Computed values

1. As2 Ca2 Cd2 S1 [R3̄m, No. 166]: HSE06 hybrid DFT calculated lowest direct bandgap 1.77 eV, calculated fundamental gap including spin–orbit effects 1.67 eV
2. Al1 Na1 O4 Th1 [Pnma, No. 62]: HSE06 hybrid DFT formation energy per atom -3.1 eV/atom
3. Ag1 Al17 Ba7 Se32 [P1, No. 1]: HSE06 hybrid DFT calculated fundamental gap including spin–orbit effects 2.65 eV
4. dysprosium orthoaluminate(012) [Pnma, No. 62]: r2SCAN meta-GGA surface formation energy 1.9 J/m²